Relaxed structures from a DFT study of these cases:
- solid Fe(C6H8P)(C5H5) (C6H8P has SMILES PCc1cc[cH-]c1); molecular crystal
- gaseous Fe(C6H8P)(C5H5) (C6H8P has SMILES PCc1cc[cH-]c1)

They can include metastable forms, forms that only their symmetry keeps from distorting, and reference structures, such as a clean host or a free molecule. Many lattices were held, and may come from another functional.

The crystal (Fe(C6H8P)(C5H5)), relaxed in rev-vdW-DF2 with the lattice free:
{"group": "P2_1/c", "cell": {"a": 13.524, "b": 7.48, "c": 10.409, "beta": 105.88}, "sites": [["C", "4e", 0.1041, 0.2029, 0.9685], ["C", "4e", 0.2113, 0.1685, 0.9611], ["C", "4e", 0.2377, 0.6425, 0.6829], ["C", "4e", 0.2411, 0.0466, 0.8715], ["C", "4e", 0.2661, 0.7334, 0.0942], ["C", "4e", 0.3035, 0.2466, 0.5403], ["C", "4e", 0.3295, 0.5593, 0.7629], ["C", "4e", 0.3505, 0.0551, 0.8957], ["C", "4e", 0.3758, 0.7395, 0.1192], ["C", "4e", 0.3892, 0.1831, 0], ["C", "4e", 0.4149, 0.6321, 0.7233], ["Fe", "4e", 0.3126, 0.5155, 0.5649], ["H", "4e", 0.0466, 0.5921, 0.1143], ["H", "4e", 0.0593, 0.0776, 0.9524], ["H", "4e", 0.0932, 0.5163, 0.8805], ["H", "4e", 0.1037, 0.2436, 0.5669], ["H", "4e", 0.1597, 0.6118, 0.6864], ["H", "4e", 0.1897, 0.5423, 0.3011], ["H", "4e", 0.2138, 0.652, 0.0185], ["H", "4e", 0.3069, 0.1506, 0.6202], ["H", "4e", 0.3333, 0.045, 0.3371], ["H", "4e", 0.3959, 0.5264, 0.3464], ["H", "4e", 0.4208, 0.6629, 0.0662], ["H", "4e", 0.4698, 0.2165, 0.0437], ["H", "4e", 0.4951, 0.5933, 0.7626], ["P", "4e", 0.0357, 0.1415, 0.3305]]}

A free molecule (11 C, 1 Fe, 13 H and 1 P atoms), relaxed in rev-vdW-DF2:
26
pbc="F F F"
H -0.74 -3.202 2.59
H -2.727 -2.717 2.925
H -2.431 -0.774 0.888
H -1.311 -0.6 2.261
H -1.617 1.827 -1.87
H 0.899 1.951 -2.874
H -1.456 2.061 0.827
H 2.615 2.267 -0.798
H 1.16 2.336 1.489
H 1.171 -1.243 -2.602
H 2.875 -0.93 -0.514
H -1.352 -1.367 -1.61
H 1.4 -0.857 1.764
P -1.902 -2.983 1.784
C -1.521 -1.186 1.354
C -0.705 1.97 -1.294
C 0.625 2.036 -1.825
C -0.62 2.095 0.131
C 1.532 2.203 -0.728
C 0.762 2.239 0.481
C 0.894 -1.2 -1.551
C 1.794 -1.034 -0.448
C -0.438 -1.262 -1.028
C 1.016 -0.994 0.754
C -0.373 -1.127 0.402
Fe 0.451 0.49 -0.511

A free molecule (11 C, 1 Fe, 13 H and 1 P atoms), relaxed in rev-vdW-DF2:
26
pbc="F F F"
H -3.155 -1.031 2.416
H -3.249 -2.365 0.839
H -0.353 -1.385 2.353
H -0.433 -2.526 1.004
H 2.102 2.495 0.64
H 1.865 2.296 -2.054
H 2.291 -0.013 1.653
H 1.903 -0.335 -2.706
H 2.168 -1.763 -0.416
H -1.236 2.71 -0.441
H -1.36 0.959 -2.51
H -0.967 1.279 1.849
H -1.166 -1.549 -1.493
P -2.591 -2.309 2.108
C -0.944 -1.665 1.465
C 2.109 1.572 0.064
C 1.985 1.467 -1.359
C 2.207 0.246 0.599
C 2.004 0.077 -1.704
C 2.142 -0.678 -0.493
C -1.215 1.625 -0.363
C -1.28 0.7 -1.456
C -1.071 0.869 0.845
C -1.176 -0.623 -0.919
C -1.043 -0.527 0.508
Fe 0.463 0.475 -0.43
